First-principles data

With RPBE ΔSCF on r2SCAN+rVV10 geometries, we obtain for a C atom (bonded to 3 H and C; one of 2 alike) of intact adsorbed AlMe2(OiPr) on clean Cu(111) surface (surface coverage 0.67 nm⁻²) (remark: its lab check passed, but had no case like this) a core-level C 1s binding energy (from the Fermi level, calibrated to one measured line) of 284.38 eV. Calculations on a C atom (in C2H5; bonded to 3 H and C; one of 2 alike) of the adsorbed product of the step ZnEt* → Zn* + Et* (earlier: ZnEt2 dissociates at its bond to Et) on clean (100) surface of TiN (surface coverage 0.86 nm⁻²) with RPBE ΔSCF on r2SCAN+rVV10 geometries (remark: its lab check passed, but had no case like this; the product may have lower forms) yield a core-level C 1s binding energy (from the Fermi level, calibrated to one measured line) of 284.99 eV. Calculations on a C atom (in C5H7O2; bonded to H and 2 C) of reacted acetylacetone (enol) (split into C5H7O2 (on Zn) and H (on O)) on hydroxylated wurtzite ZnO(10-10), with 3.0 terminal OH, 3.0 bridging OH and 3.0 H2O per nm² (coverage 0.75 per nm²) with PBEsol ΔSCF on r2SCAN+rVV10 geometries (remark: other products may be lower) yield a core-level C 1s binding energy (from the vacuum level of the adsorbate-free surface, calibrated to one measured line) of 288.91 eV. Calculations on a C atom (in a molecule with no bond to the surface; bonded to 2 O and C) of intact adsorbed EtCOOH on low-cristobalite SiO₂ (101) facet carrying trimethylsilyloxy groups at 2.4/nm² and OH at 2.4/nm² (surface coverage 0.61 nm⁻²) with r2SCAN ΔSCF on r2SCAN+rVV10 geometries (remark: its lab check passed, but had no case like this; one of several forms of this termination; at best metastable, as a reacted form is lower; less sure, as electrons probably drifted into a level that the hole pulls down) yield a core-level C 1s binding energy (from the vacuum level of the adsorbate-free surface, calibrated to one measured line) of 293.96 eV. Calculations on a C atom (bonded to 3 H and C; one of 4 alike) of intact adsorbed Zr(NEtMe)4 on hydroxylated monoclinic ZrO₂(1̄11) surface (4.5 bridging OH/nm²) (surface coverage 0.75 nm⁻²) with r2SCAN ΔSCF on r2SCAN+rVV10 geometries (remark: its lab check passed, but had no case like this; a bond of the surface opens) yield a core-level C 1s binding energy (from the vacuum level of the adsorbate-free surface, calibrated to one measured line) of 289.37 eV. Calculations on a C atom (bonded to O and 2 C, and to O of the surface) of intact adsorbed hexafluoroacetylacetone (enol) on clean hexagonal La₂O₃(0001) (surface coverage 0.83 nm⁻²) with r2SCAN ΔSCF on r2SCAN+rVV10 geometries (remark: its lab check passed, but had no case like this; a little less sure, as it converged slowly) yield a core-level C 1s binding energy (from the vacuum level of the adsorbate-free surface, calibrated to one measured line) of 293.10 eV. Calculations on a C atom (in a molecule with no bond to the surface; bonded to H, 2 C and Pt; one of 4 alike) of intact adsorbed Pt(MeCp)Me3 on am-Al₂O₃ with a surface OH concentration of 7.2 per nm² (surface coverage 0.90 nm⁻²) with HSE06 ΔSCF on r2SCAN+rVV10 geometries (remark: its lab check passed, but had no case like this; one small patch, and a learned potential made the glass; the surface is metastable, as it has a lower form) yield a core-level C 1s binding energy (from the vacuum level of the adsorbate-free surface, calibrated to one measured line) of 289.42 eV. With RPBE ΔSCF on r2SCAN+rVV10 geometries, we obtain for a C atom (in C3CoNO4; bonded to O and Co) of reacted Co(CO)3(NO) (split into C2CoNO3 (on Ir) and CO (on Ir and O)) on Ir(111), with a quarter layer of O in fcc hollows (2×2) (coverage 0.98 per nm²) (remark: its lab check passed, but had no case like this; other products may be lower) a core-level C 1s binding energy (from the Fermi level, calibrated to one measured line) of 285.89 eV.